Computed values

Within PBEsol, chlorine diffusion in the Rh lattice (remark: the same calculation in r2SCAN missed its lab check) is found to have an energy of the substitutional Cl above the most stable state of Cl there of 0.00 eV, an energy of the pair of substitutional Cl and a vacancy on Rh sites above the most stable state of Cl there of 0.79 eV and an energy of the Cl interstitial or interstitialcy above the most stable state of Cl there of 2.51 eV.